DFT results

bixbyite indium(III) oxide, pair made of an In vacancy and W on the In site (V(In)–W(In)), charge +1, spin 1/2, on the In site with 6 O at a mean 2.18 Å and the In site with 6 O at a mean 2.19 Å, about C1 symmetry, nucleus: In with 6 O at 2.15 to 2.20 Å, 4.51 Å from the atom with the most spin
functional: r2SCAN on HSE06 geometries
remark: this charge is never the stable one
quadrupolar coupling constant CQ of ¹¹⁵In: 136 MHz
local spin population from Voronoi analysis: 0.000 electrons